Simulation summary

Formula  Space group  System  Theory  Remark  Result
In6TeSeF14  Cm, no. 8  -  r2SCAN+D3(BJ)  -  electron effective mass 0.55 m_e
Cu3AsS4  I-42m  Zn substituting for As, 1 in 5  HSE12s  -  density of states within about 0.4 eV of the Fermi energy 0.329 states/eV per atom
LaPTe  Pnma  -  optPBE-vdW  doubtful: it includes the strain energy of another functional's geometry  enthalpy of formation -1.28 eV atom⁻¹
Mg3GaAlN4  Cc, no. 9  In-for-Al substitution, 1/4 substitution  hybrid DFT (HSE06)  -  a 10.44 Å; b-axis length 7.078 Å; c 5.605 Å; mean dopant-site bond length (CN = 4) 2.137 Å; ΔV_atom/V_atom 4.276 %
(001) aragonite CaCO3 surface  Pnma, no. 62  slab thickness = 15.9 Å  MS-PBEl  -  ionization potential (IP) 5.03 eV
NbRh  P4/mmm  Ta substituting for Nb, 1 in 16  DFT (PBEsol)  -  ΔE_sub -0.15 eV
La6In2CO  Fm-3m, no. 225  Si-for-C substitution, 1/4 substitution  DFT (r2SCAN)  -  a 10.45 Å; mean dopant-site bond length (CN = 6) 2.795 Å; ΔV_atom/V_atom 3.311 %
Ba4Ta2O9  P63/m  Bi substituting for Ta, 1 in 4  DFT (r2SCAN)  -  computed width of the largest electronic gap close to E_F 2.965 eV; computed HOMO-LUMO energy gap ΔE_HL 2.965 eV
(100) Ta2Ge surface  Pnma, no. 62  slab thickness = 6.8 Å  DFT (PBEsol)  -  surface energy γ 3.10 J/m²
Nb2Co3Al  P6_3/mmc, no. 194  -  hybrid DFT (HSE06)  -  density of states within about 0.4 eV of the Fermi energy 0.837 states/eV per atom
Sc2Fe3Ir  R-3m, no. 166  Ni-for-Fe substitution, 1/12 substitution  DFT (PBEsol)  -  a 4.835 Å; c 12.57 Å; mean dopant-site bond length (CN = 6) 2.484 Å; ΔV_atom/V_atom -0.097 %
Zr5RuFe4  P4/mmm  (101) surface, 12.4 Å film  DFT (r2SCAN)  doubtful  surface energy γ 2.18 J/m²
MgAu3Cu  C2/c, no. 15  -  hybrid DFT (HSE06)  -  density of states within about 0.4 eV of the Fermi energy 0.250 states/eV per atom
NaLi7  Im-3m, no. 229  -  RPA@r2SCAN  doubtful: it includes the strain energy of another functional's geometry  enthalpy of mixing ΔH_mix with respect to pure Im-3m sodium and Im-3m lithium 18.33 meV atom⁻¹
CaYPt2  P4/mmm  -  WC  -  density of states within about 0.2 eV of the Fermi energy 0.421 states/eV per atom; Fermi velocity averaged over the Fermi surface 7.515 10⁵ m/s
Zn2In2O5  R3m  (11-20) surface, 6.9 Å film  r2SCAN+D3(BJ)-ATM  -  surface energy γ 1.11 J/m²